DFT results

* ordered Mg0.4Zn0.6O (Imm2): SevenNet-l3i5 (machine-learned potential) volume 12.3 Å³/atom